Simulation summary

ωB97M-V//ωB97X-D3(BJ) run on gas-phase Sb(N(CH3)2)3 + NH2 -> Sb(CH3NCH2)(N(CH3)2)2 + NH3 finished: H(products) − H(reactants) at 298 K = -72.5 kJ mol⁻¹, ΔG_rxn (100 °C, 1 bar) = -77.3 kJ mol⁻¹, ΔG_rxn (200 °C, 1 bar) = -78.7 kJ mol⁻¹, ΔG_rxn (300 °C, 1 bar) = -80.2 kJ mol⁻¹, ΔG_rxn (400 °C, 1 bar) = -81.7 kJ mol⁻¹
PW6B95-D3(BJ)//ωB97X-D3(BJ) run on the gas-phase reaction Mo(cyclo[CH2CHCHCHCHCHCH])(CO)2 + Si(NH2)(OSiH3)3 → MoH(NHSi(OSiH3)3)(cyclo[CH2CHCHCHCHCHCH])(CO)2, second reactant: a molecular model of an amino group on oxide; surface modeled: silicon oxynitride (remark: not checked against measurements; a species has a lower, rearranged form; the path may end in a higher isomer of the product) finished: H(products) − H(reactants) at 298 K = -55.6 kJ mol⁻¹
ωB97M-V//ωB97X-D3(BJ) run on gas-phase reaction W(CH3)4(NH2)2 + NH3 → W(CH3)3(NH2)3 + CH4 (remark: this method missed its lab check on transition metals' reaction enthalpies) finished: H(products) − H(reactants) at 298 K = -97.7 kJ mol⁻¹, ΔG_rxn (100 °C, 1 bar) = -93.3 kJ mol⁻¹, ΔG_rxn (200 °C, 1 bar) = -92.1 kJ mol⁻¹, ΔG_rxn (300 °C, 1 bar) = -90.9 kJ mol⁻¹, ΔG_rxn (400 °C, 1 bar) = -89.6 kJ mol⁻¹
ωB97M-V//ωB97X-D3(BJ) run on gas-phase Hhfac-elimination reaction Rh(hfac)(CO)2 + H2O2 → Rh(OOH)(CO)2 + Hhfac, Hhfac: hexafluoroacetylacetone (enol), hfac: hexafluoroacetylacetonate (remark: this method missed its lab check on transition metals' reaction enthalpies) finished: H(products) − H(reactants) at 298 K = 103.1 kJ mol⁻¹, ΔG_rxn (100 °C, 1 bar) = 90.8 kJ mol⁻¹, ΔG_rxn (200 °C, 1 bar) = 86.9 kJ mol⁻¹, ΔG_rxn (300 °C, 1 bar) = 82.9 kJ mol⁻¹, ΔG_rxn (400 °C, 1 bar) = 78.9 kJ mol⁻¹
PBE0-D3(BJ)//ωB97X-D3(BJ) run on the gas-phase protolysis ScBr3 + (CH3)3CNH2 → Sc((CH3)3CNH)Br2 + HBr (remark: the same calculation in ωB97M-V missed its lab check on transition metals' reaction enthalpies) finished: H(products) − H(reactants) at 298 K = 81.0 kJ mol⁻¹
r2SCAN-D4//ωB97X-D3(BJ) run on gas-phase oxidative addition Rh(EtCp)(CO) + SiH2Cl2 → Rh(SiH2Cl)(EtCp)Cl(CO) (remark: the same calculation in ωB97M-V missed its lab check on transition metals' reaction enthalpies) finished: H(products) − H(reactants) at 298 K = -163.1 kJ mol⁻¹
PW6B95-D3(BJ)//ωB97X-D3(BJ) run on Si(CH3)4 + CH3 → Si(CH2)(CH3)3 + CH4 (abstraction, gas phase) finished: H(products) − H(reactants) at 298 K = -17.3 kJ mol⁻¹
PBE0-D3(BJ)//ωB97X-D3(BJ) run on gas-phase silylation Rh(Me-amd)(CO)2 + SiH4 → Rh(SiH3)(CO)2 + HMe-amd, HMe-amd: N,N'-dimethylacetamidine, Me-amd: N,N'-dimethylacetamidinate (remark: not checked against measurements) finished: H(products) − H(reactants) at 298 K = 69.0 kJ mol⁻¹
ωB97M-V//ωB97X-D3(BJ) run on gas-phase reaction MoCp2 + SiH(OSiH3)3 → MoH(Si(OSiH3)3)Cp2, second reactant: a molecular model of a hydride; surface modeled: silica (remark: not checked against measurements) finished: H(products) − H(reactants) at 298 K = -158.4 kJ mol⁻¹, ΔG_rxn (100 °C, 1 bar) = -77.2 kJ mol⁻¹, ΔG_rxn (200 °C, 1 bar) = -56.3 kJ mol⁻¹, ΔG_rxn (300 °C, 1 bar) = -35.8 kJ mol⁻¹, ΔG_rxn (400 °C, 1 bar) = -15.6 kJ mol⁻¹
PW6B95-D3(BJ)//ωB97X-D3(BJ) run on HfF4 + SiCl3 → HfF3 + SiCl3F (abstraction, gas phase) (remark: the same calculation in ωB97M-V missed its lab check on transition metals' reaction enthalpies; strong spin-orbit coupling is left out) finished: H(products) − H(reactants) at 298 K = 22.0 kJ mol⁻¹
r2SCAN-D4//ωB97X-D3(BJ) run on metathesis reaction Pt(CH3)2(CO)2 + AlH3 → PtH(CH3)(CO)2 + AlH2(CH3) in the gas phase (remark: not checked against measurements) finished: H(products) − H(reactants) at 298 K = -46.4 kJ mol⁻¹
PW6B95-D3(BJ)//ωB97X-D3(BJ) run on gas-phase OA reaction Rh(hfac)(CO)2 + SiH2Cl2 ⟶ RhH(SiHCl2)(hfac)(CO)2, hfac: hexafluoroacetylacetonate (remark: the same calculation in ωB97M-V missed its lab check on transition metals' reaction enthalpies) finished: H(products) − H(reactants) at 298 K = 0.5 kJ mol⁻¹
PW6B95-D3(BJ)//ωB97X-D3(BJ) run on the gas-phase ligand exchange BBr3 + SiH2Cl2 → BHBr2 + SiHBrCl2 (remark: not checked against measurements) finished: H(products) − H(reactants) at 298 K = -25.2 kJ mol⁻¹
PBE0-D3(BJ)//ωB97X-D3(BJ) run on the gas-phase protolysis TiH2F2 + H2 → TiH3F + HF (remark: the same calculation in ωB97M-V missed its lab check on transition metals' reaction enthalpies) finished: H(products) − H(reactants) at 298 K = 219.1 kJ mol⁻¹
PW6B95-D3(BJ)//ωB97X-D3(BJ) run on gas-phase protolysis MnCp2 + HCOOH → Mn(HCOO)Cp + CpH (remark: the same calculation in ωB97M-V missed its lab check on transition metals' reaction enthalpies; a ground state's spin is unsure) finished: H(products) − H(reactants) at 298 K = -28.4 kJ mol⁻¹
PBE0-D3(BJ)//ωB97X-D3(BJ) run on gas-phase reaction RuCl2(CO)3 + CH3OH → Ru(CH3O)Cl(CO)3 + HCl (remark: the same calculation in ωB97M-V missed its lab check on transition metals' reaction enthalpies) finished: H(products) − H(reactants) at 298 K = 56.1 kJ mol⁻¹